Q: What does rev-vdW-DF2 give for CHOH/Ru(0001) precovered with dmpd at a density of 1.3 nm⁻² (1.59 nm² cell, dmpd: 2,4-dimethylpentadienyl) (remark: an adsorbed state may be short-lived)?
A: The minimum adsorbate–surface C–Ru distance is 2.06 Å, the minimum adsorbate–surface O–Ru distance is 2.23 Å, the intra-adsorbate C–H bond length is 1.10 Å, the intra-adsorbate C–O bond length is 1.48 Å and the intra-adsorbate O–H bond length is 0.98 Å.